Simulation summary

MgBaGe in Pnma
functional: GGA-PBEsol
enthalpy of formation: -0.54 eV atom⁻¹

AlNaH4 in I41/a
functional: GGA-PBEsol
enthalpy of formation: -0.15 eV atom⁻¹
observed: formation enthalpy -27 kcal/mol, or -0.195 eV/atom (298 K)

hexagonal FeGe in P6/mmm
functional: GGA-PBEsol
enthalpy of formation: -0.20 eV atom⁻¹

Ni2NbTi in Imma
functional: GGA-PBEsol
enthalpy of formation: -0.28 eV atom⁻¹